First-principles data

With r2SCAN energies of spin-polarised determinants, we obtain for NV⁻ in 3C-SiC (cap: C, side: Ge, back: Sn) at strain ε = (−2, +2, +2)% a ΔEST (singlet minus triplet) of 0.14 eV.